Crystal, Method, Shortest distance across [Å], Interface dipole [eV]
BaNbO₃(110) [Pm3̄m] grown on CuInS₂(110) [I4̄2d], r2SCAN+rVV10, 2.19, -2.80
ScAl₃(100) [Pm3̄m] grown on LaNbO₄(010) [C2/c], r2SCAN+rVV10, 2.05, 0.587
TiGe₂(010) [Fddd] grown on SrAu₂O₄(110) [I4₁/a], r2SCAN+rVV10, 1.79, -0.526
"Pm-3m Ni3Si(100) on P-31m CdAs2O6(10-10), fit 2", r2SCAN+rVV10, 1.90, -2.03